{"formula": "EuB2C", "sg": "Pbam, #55", "xc": "PBE+U", "largest spin moment on one atom [μB]": 6.680}